[r2SCAN meta-GGA] lanthanum arsenate (LaAsO4) (I4_1/amd, no. 141): rigidity modulus = 37 GPa, Young modulus = 100 GPa
[r2SCAN meta-GGA] LaNdRhIrO6 (P2_1, no. 4): rigidity modulus = 62 GPa, Young modulus = 168 GPa
[r2SCAN meta-GGA] kyawthuite (bismuth antimonate): rigidity modulus = 64 GPa, Young modulus = 159 GPa
[r2SCAN meta-GGA] Mg3Hf5N8 (R-3m, no. 166): rigidity modulus = 167 GPa, Young modulus = 402 GPa